{"compound": "Ir2Pd2GeSi", "space_group": "P3m1", "system": "(11-20) surface, 8.2 Å film", "method": "DFT-LDA", "density of states within about 0.2 eV of the Fermi energy [states/eV per atom]": 0.663}
{"compound": "CaHfIrZn", "space_group": "F-43m", "method": "RPBE", "density of states within about 0.2 eV of the Fermi energy [states/eV per atom]": 0.548, "⟨vF⟩ [10⁵ m/s]": 5.451}
{"compound": "Au5Ag", "system": "(110) film, about 8 Å thick ({210} on the underlying cubic axes)", "method": "DFT-LDA", "density of states within about 0.2 eV of the Fermi energy [states/eV per atom]": 0.308}
{"compound": "PdPtTe2", "space_group": "P21/m", "system": "(010) surface, 4.0 Å film", "method": "GGA-PBEsol", "density of states within about 0.2 eV of the Fermi energy [states/eV per atom]": 0.334}
{"compound": "TaW6(001) surface", "space_group": "C2/m", "system": "21.1 Å slab", "method": "GGA-PBEsol", "density of states within about 0.2 eV of the Fermi energy [states/eV per atom]": 0.504}
{"compound": "Ta2PdS6", "space_group": "C2/m", "method": "DFT-LDA", "density of states within about 0.2 eV of the Fermi energy [states/eV per atom]": 0.155}
{"compound": "Co3Mn", "space_group": "Pm-3m", "method": "GGA-PBE", "remark": "doubtful", "density of states within about 0.2 eV of the Fermi energy [states/eV per atom]": 1.930, "⟨vF⟩ [10⁵ m/s]": 2.204}
{"compound": "Co2PBr(11-20) surface", "space_group": "P-6m2", "system": "6.4 Å slab", "method": "DFT-LDA", "density of states within about 0.2 eV of the Fermi energy [states/eV per atom]": 0.937}
{"compound": "NiAs-type nickel bismuthide(10-10) surface", "space_group": "P6_3/mmc", "system": "10.7 Å slab", "method": "GGA-PBEsol", "remark": "doubtful: the k-mesh, or the interpolation on it, may be too coarse", "density of states within about 0.2 eV of the Fermi energy [states/eV per atom]": 0.694}
{"compound": "hcp rhenium", "method": "GGA-PBEsol", "density of states within about 0.2 eV of the Fermi energy [states/eV per atom]": 0.785}
{"compound": "NiAs-type CrTe", "space_group": "P63/mmc", "system": "(10-10) surface, 14.0 Å film", "method": "r2SCAN meta-GGA", "density of states within about 0.2 eV of the Fermi energy [states/eV per atom]": 0.332, "near-EF spin polarization [%]": 83.59, "maximum local spin moment [μ_B]": 3.935}
{"compound": "Li4CaMgSi2", "space_group": "R3m", "method": "GGA-PBE", "density of states within about 0.2 eV of the Fermi energy [states/eV per atom]": 0.165}
{"compound": "Nb2VSi6(001) surface", "space_group": "C222", "system": "6.5 Å slab", "method": "r2SCAN meta-GGA", "density of states within about 0.2 eV of the Fermi energy [states/eV per atom]": 0.858}
{"compound": "Fe2AsCl", "space_group": "P4mm", "method": "rev-vdW-DF2", "density of states within about 0.2 eV of the Fermi energy [states/eV per atom]": 0.512, "⟨vF⟩ [10⁵ m/s]": 2.831, "near-EF spin polarization [%]": 16.75, "maximum local spin moment [μ_B]": 2.291}
{"compound": "NiSi2", "space_group": "Fm-3m", "method": "GGA-PBE", "density of states within about 0.2 eV of the Fermi energy [states/eV per atom]": 0.303, "⟨vF⟩ [10⁵ m/s]": 6.837}
{"compound": "iron ditelluride", "system": "thin film exposing the (010) face, approximately 9 Å thick, with S on the outermost Te sites", "method": "DFT-LDA", "density of states within about 0.2 eV of the Fermi energy [states/eV per atom]": 0.687, "maximum local spin moment [μ_B]": 0.001}
{"compound": "Co2CuAl", "system": "thin film exposing the (001) face, about 8 Å thick, orientation given in the ordered crystal's axes, with titanium in place of the outermost aluminum", "method": "GGA-PBEsol", "density of states within about 0.2 eV of the Fermi energy [states/eV per atom]": 1.083, "near-EF spin polarization [%]": -39.56, "maximum local spin moment [μ_B]": 1.117}
{"compound": "hafnium metal", "system": "thin film exposing the (10-10) face, approximately 11 Å thick, with Sc on the outermost Hf sites", "method": "GGA-PBE", "density of states within about 0.2 eV of the Fermi energy [states/eV per atom]": 1.098}
{"compound": "Hf2Al3", "space_group": "Fdd2", "system": "(100) surface, 9.5 Å film", "method": "r2SCAN+rVV10", "density of states within about 0.2 eV of the Fermi energy [states/eV per atom]": 0.644}
{"compound": "PtAu(110) surface", "space_group": "P4/mmm", "system": "8.0 Å slab", "method": "GGA-PBEsol", "remark": "doubtful: the k-mesh, or the interpolation on it, may be too coarse", "density of states within about 0.2 eV of the Fermi energy [states/eV per atom]": 0.892}
{"compound": "WSiC2", "space_group": "P3m1", "system": "(11-20) surface, 7.7 Å film", "method": "GGA-PBE", "density of states within about 0.2 eV of the Fermi energy [states/eV per atom]": 0.347}
{"compound": "Ag", "space_group": "Fm-3m", "system": "(001) surface, 12.4 Å film", "method": "SCC-DFTB (tight binding)", "density of states within about 0.2 eV of the Fermi energy [states/eV per atom]": 0.326}
{"compound": "moly disilicide", "system": "thin film exposing the (001) face, approximately 8 Å thick, with Al on the outermost Si sites", "method": "rev-vdW-DF2", "density of states within about 0.2 eV of the Fermi energy [states/eV per atom]": 0.713}
{"compound": "PdNiSi2(100) surface", "space_group": "Pmn2_1", "system": "10.2 Å slab", "method": "RPBE", "density of states within about 0.2 eV of the Fermi energy [states/eV per atom]": 0.368}
{"compound": "tin antimonide", "system": "thin film exposing the (001) face, approximately 9 Å thick, with Y on the outermost Sn sites", "method": "GGA-PBE", "density of states within about 0.2 eV of the Fermi energy [states/eV per atom]": 0.315}
{"compound": "CaLaCu4Ge4", "space_group": "C2/m", "method": "optB88-vdW", "density of states within about 0.2 eV of the Fermi energy [states/eV per atom]": 0.324}
{"compound": "Ta3Mo3N4(110) surface", "space_group": "P4mm", "system": "4.3 Å slab", "method": "r2SCAN meta-GGA", "density of states within about 0.2 eV of the Fermi energy [states/eV per atom]": 0.867}
{"compound": "Pd2Ga", "space_group": "Pnma", "system": "(010) surface, 8.2 Å film", "method": "GGA-PBE", "density of states within about 0.2 eV of the Fermi energy [states/eV per atom]": 0.470}
{"compound": "CsCl-type BeNi(110) surface", "system": "9.1 Å slab", "method": "r2SCAN+rVV10", "density of states within about 0.2 eV of the Fermi energy [states/eV per atom]": 0.391}
{"compound": "TaNbN2(10-10) surface", "space_group": "P-3m1", "system": "10.0 Å slab", "method": "vdW-DF-cx", "density of states within about 0.2 eV of the Fermi energy [states/eV per atom]": 0.378}
{"compound": "nickel diarsenide", "system": "thin film exposing the (111) face, approximately 10 Å thick, with Sb on the outermost As sites", "method": "DFT-LDA", "density of states within about 0.2 eV of the Fermi energy [states/eV per atom]": 0.603}
{"compound": "TiMoN2(11-20) surface", "space_group": "P-6m2", "system": "8.5 Å slab", "method": "GGA-PBE", "density of states within about 0.2 eV of the Fermi energy [states/eV per atom]": 0.511}